Computed values

* Be5Hf (P6/mmm): WC+SOC density of electronic states g(E) within roughly 0.2 eV on either side of the Fermi level 0.255 states/eV per atom
* RuIrGa2 (Fm-3m): DFT (r2SCAN) density of electronic states g(E) within roughly 0.2 eV on either side of the Fermi level 0.272 states/eV per atom, directionally averaged bare plasma frequency 6.670 eV, orientation-averaged ρλ product 10.94 10⁻¹⁶ Ω m²
* Ba4N3F (Pm-3m): r2SCAN-L density of electronic states g(E) within roughly 0.2 eV on either side of the Fermi level 1.444 states/eV per atom
* ordered Hf0.5Zr0.5Pd (Pmmm): HISS density of electronic states g(E) within roughly 0.2 eV on either side of the Fermi level 0.577 states/eV per atom, mean magnitude of the group velocity on the Fermi surface 5.491 10⁵ m/s, Voigt–Reuss–Hill shear modulus 24.05 GPa, VRH Young's modulus 68.46 GPa, polycrystalline Poisson's ratio ν (Hill average) 0.423, v_L (polycrystal) 4.090 km/s
* Hf2ZnN (R-3m): MS-B86bl density of electronic states g(E) within roughly 0.2 eV on either side of the Fermi level 0.393 states/eV per atom, mean magnitude of the group velocity on the Fermi surface 4.578 10⁵ m/s
* ScSbSe (I4/mmm): DFT-LDA (remark: doubtful: the k-mesh, or the interpolation on it, may be too coarse) density of electronic states g(E) within roughly 0.2 eV on either side of the Fermi level 0.090 states/eV per atom
* ordered Hf0.5Zr0.5ZnCuAl (P-4m2): DFT (PBEsol) density of electronic states g(E) within roughly 0.2 eV on either side of the Fermi level 0.308 states/eV per atom, Voigt–Reuss–Hill shear modulus 40.51 GPa, VRH Young's modulus 110.0 GPa, second-order elastic constant C11 190.5 GPa, second-order elastic constant C12 84.44 GPa, second-order elastic constant C13 109.5 GPa
* SrPdCu4 (P-6m2): SCAN+rVV10 density of electronic states g(E) within roughly 0.2 eV on either side of the Fermi level 0.273 states/eV per atom
* Mg2YAu2 (I4/mmm): WC density of electronic states g(E) within roughly 0.2 eV on either side of the Fermi level 0.532 states/eV per atom
* TiAg (Pmma): hybrid DFT (HSE06) density of electronic states g(E) within roughly 0.2 eV on either side of the Fermi level 0.583 states/eV per atom, spin polarisation of the electronic states near the Fermi level -8.91 %, largest atomic spin magnetic moment 1.277 Bohr magnetons
* MnFe2Co3 (P4/mmm), -2.4% biaxial strain in the (110) plane: PBEsol+SOC density of electronic states g(E) within roughly 0.2 eV on either side of the Fermi level 0.539 states/eV per atom, largest atomic spin magnetic moment 3.056 Bohr magnetons, largest single-atom μ_orb (magnitude) 0.069 Bohr magnetons
* CaRu2P2 (I4/mmm): HISS density of electronic states g(E) within roughly 0.2 eV on either side of the Fermi level 0.190 states/eV per atom
* Ni2In2Sb (P-3m1), in the Au2In2Sb lattice: r2SCAN+rVV10 density of electronic states g(E) within roughly 0.2 eV on either side of the Fermi level 0.562 states/eV per atom
* Ti3Au (I4/mmm): rev-vdW-DF2 density of electronic states g(E) within roughly 0.2 eV on either side of the Fermi level 1.405 states/eV per atom
* MgZr2In (Fm-3m): DFT (r2SCAN) density of electronic states g(E) within roughly 0.2 eV on either side of the Fermi level 0.796 states/eV per atom, mean magnitude of the group velocity on the Fermi surface 3.005 10⁵ m/s
* Sr2TiRuO6 (I4/m), at a pressure of 10 GPa: DFT (r2SCAN) density of electronic states g(E) within roughly 0.2 eV on either side of the Fermi level 0.201 states/eV per atom, spin polarisation of the electronic states near the Fermi level -100 %, largest atomic spin magnetic moment 1.227 Bohr magnetons
* MgGaAl (Imma): hybrid DFT (HSE06) density of electronic states g(E) within roughly 0.2 eV on either side of the Fermi level 0.326 states/eV per atom
* AuAg3 (I4/mmm), under biaxial strain of -2% in the (001) plane: DFT (PBEsol) density of electronic states g(E) within roughly 0.2 eV on either side of the Fermi level 0.255 states/eV per atom, mean magnitude of the group velocity on the Fermi surface 13.06 10⁵ m/s, total energy per atom referenced to zero strain 5.300 meV atom⁻¹, average in-plane normal stress (+ tensile, − compressive) -2.445 GPa
* Ta2WTiC4 (Amm2): DFT (r2SCAN) density of electronic states g(E) within roughly 0.2 eV on either side of the Fermi level 0.396 states/eV per atom
* TiNbVBi (I4/mmm), under biaxial strain of -1% in the (100) plane: r2SCAN+SOC density of electronic states g(E) within roughly 0.2 eV on either side of the Fermi level 0.718 states/eV per atom
* TiTa3Si2 (Fmm2), under biaxial strain of +0.5% in the (001) plane: MS-PBEl density of electronic states g(E) within roughly 0.2 eV on either side of the Fermi level 0.596 states/eV per atom
* ScAuGe (P63mc), +0.5% axial strain in the [11-20] direction: DFT (PBEsol) density of electronic states g(E) within roughly 0.2 eV on either side of the Fermi level 0.309 states/eV per atom, total energy per atom referenced to zero strain 0.183 meV atom⁻¹, stress along the uniaxial loading direction (positive for tension) 0.637 GPa
* Si7C (P-4m2): SCAN (remark: doubtful: the average over energy may be far from the value at the Fermi level itself, and can even change the other way) density of electronic states g(E) within roughly 0.2 eV on either side of the Fermi level 0.025 states/eV per atom
* SnNbS3Se (P3m1): r2SCAN+rVV10 density of electronic states g(E) within roughly 0.2 eV on either side of the Fermi level 0.401 states/eV per atom